formula, symmetry, case, method, result
rhombohedral C₂LaZr, R-3m, at the lattice parameters of LaZrN₂, DFT (PBEsol), density of states within about 0.2 eV of the Fermi level 0.809 states/eV per atom; mean Fermi velocity 3.419 10⁵ m/s
GaAlPSb, P-4m2, -, PET-OMAD-S (machine-learned potential), bulk modulus 63 GPa